Calculated properties

1. Ru2PtNiAl4 (space group No. 123), (110)-oriented surface, slab thickness = 10.6 Å: HSE06 calculated band gap 0.00 eV
2. Ta4SnC2P (space group No. 187), (11-20)-oriented surface, slab thickness = 6.5 Å: r2SCAN calculated band gap 0.00 eV
3. LaPd4Ge2 (space group No. 136), (001)-oriented surface, slab thickness = 9.8 Å: WC calculated band gap 0.00 eV
4. La2Pd6P (space group No. 166): optB88-vdW calculated band gap 0.00 eV
5. TaNiGa (space group No. 189), (10-10)-oriented surface, slab thickness = 5.4 Å: r2SCAN calculated band gap 0.00 eV
6. Sc6IrAs2 (space group No. 189): BEEF-vdW calculated band gap 0.00 eV
7. Zn2HgBiI3 (space group Pm): GW (G0W0 from HSE06) calculated band gap 1.53 eV
8. CaB2C2 (space group No. 140): GW (G0W0 from HSE06) calculated band gap 1.29 eV
9. BaZnGa (space group Pnma): vdW-DF2 calculated band gap 0.00 eV
10. NbCr7 (space group No. 12): HSE06 calculated band gap 0.00 eV
11. Mg3Ni2In2 (space group No. 166), (0001)-oriented surface, slab thickness = 13.9 Å: BEEF-vdW calculated band gap 0.00 eV
12. Fe3AlGe (space group R-3m): r2SCAN calculated band gap 0.00 eV
13. Pd3S2 (space group No. 155), (0001)-oriented surface, slab thickness = 10.3 Å: TASK calculated band gap 0.00 eV
14. LiGeBiTe3 (space group No. 156): r2SCAN calculated band gap 1.10 eV
15. CsFe2Se3 (space group No. 63), (110)-oriented surface, slab thickness = 22.1 Å: HSE06 calculated band gap 0.00 eV
16. CaAgGa4 (space group No. 12), (110)-oriented surface, slab thickness = 10.2 Å: r2SCAN+D3(BJ)-ATM calculated band gap 0.00 eV
17. KNaPdSe2 (space group No. 36): HSE06 calculated band gap 1.85 eV
18. Ti3W2Zn (space group No. 123), (110)-oriented surface, slab thickness = 9.0 Å: WC calculated band gap 0.00 eV
19. K2CdGeSe4, (100)-oriented film, thickness t ≈ 8 Å (ordered-cell indices), Te substitution at the outermost Se sites: HISS+SOC calculated band gap 2.42 eV
20. Ta8Au (space group No. 12): HISS calculated band gap 0.00 eV
21. VSn2 (space group No. 180): PBEsol calculated band gap 0.00 eV
22. Sr4As3PF4 (space group No. 8): PBEsol (remark: doubtful: it relaxed to a cell whose proportions differ from the given one's by over 8%) calculated band gap 0.00 eV
23. Au2Al (space group No. 62), (001)-oriented surface, slab thickness = 8.9 Å: r2SCAN calculated band gap 0.00 eV; vs experiment: bulk Au2Al (phase not stated): band gap 0 eV (metallic, no gap)
24. TiTa8 (space group No. 139), (100)-oriented surface, slab thickness = 4.9 Å: HSE06 calculated band gap 0.00 eV
25. Ca3CrN3 (space group Cmcm): PBEsol calculated band gap 0.00 eV
26. Y6PSe3S2 (space group No. 12), (010)-oriented surface, slab thickness = 5.9 Å: HSE06 calculated band gap 0.00 eV
27. MgLaPt2Al2 (space group No. 164): r2SCAN calculated band gap 0.00 eV
28. Mg4PtPdGe2 (space group No. 187), (11-20)-oriented surface, slab thickness = 4.4 Å: r2SCAN calculated band gap 0.00 eV
29. Na5BrI4 (space group No. 139), (110)-oriented surface, slab thickness = 12.7 Å: HISS+SOC calculated band gap 4.83 eV
30. Ti3InS6 (space group No. 148), (11-20)-oriented surface, slab thickness = 11.6 Å: rev-vdW-DF2 calculated band gap 0.00 eV
31. La2RhAs2 (space group No. 194), (11-20)-oriented surface, slab thickness = 4.2 Å: r2SCAN+rVV10 calculated band gap 0.00 eV
32. Cs2RbNbOF5 (space group No. 107), (100)-oriented surface, slab thickness = 6.6 Å: r2SCAN calculated band gap 0.00 eV